First-principles data

- Ag5Sn (Cmmm), (100) surface, 4.2 Å film: WC density of states within about 0.2 eV of the Fermi level 0.325 states/eV per atom
- IrCrVSi (F-43m): r2SCAN+SOC density of states within about 0.2 eV of the Fermi level 0.293 states/eV per atom
- VTi2WC4 (R3m), (11-20) surface, 6.0 Å film: r2SCAN+SOC density of states within about 0.2 eV of the Fermi level 0.458 states/eV per atom
- NbW2TiO8 (Cmm2), (010) surface, 10.3 Å film: LDA density of states within about 0.2 eV of the Fermi level 0.419 states/eV per atom
- Al8Ru (I4/mmm), (110) surface, 11.9 Å film: HSE density of states within about 0.2 eV of the Fermi level 0.388 states/eV per atom
- Ti3Hf2Ge4 (P2_1/c), (100) surface, 12.9 Å film: r²SCAN density of states within about 0.2 eV of the Fermi level 0.690 states/eV per atom
- AlZn3Sc4 (R-3m): r²SCAN density of states within about 0.2 eV of the Fermi level 0.675 states/eV per atom
- AlRu3Nb2 (P4/mmm): GGA-PBEsol density of states within about 0.2 eV of the Fermi level 0.836 states/eV per atom, shear modulus (Hill average) 84.31 GPa, Young's modulus (Hill average) 226.8 GPa, elastic constant C11 322.8 GPa, elastic constant C12 206.8 GPa, elastic constant C13 194.6 GPa
- Mo2NbTa2S10 (Cm), sheet, 2 layers: BEEF-vdW density of states within about 0.2 eV of the Fermi level 0.428 states/eV per atom
- AuAsTe4 (C2/m), (010) surface, 4.2 Å film: MGGAC (remark: doubtful) density of states within about 0.2 eV of the Fermi level 0.615 states/eV per atom
- GaAg2SrS4 (I-42m), (100) surface, 6.7 Å film: r²SCAN density of states within about 0.2 eV of the Fermi level 0.553 states/eV per atom
- MoHf5N6 (P-62m), (10-10) surface, 13.8 Å film: r²SCAN density of states within about 0.2 eV of the Fermi level 0.400 states/eV per atom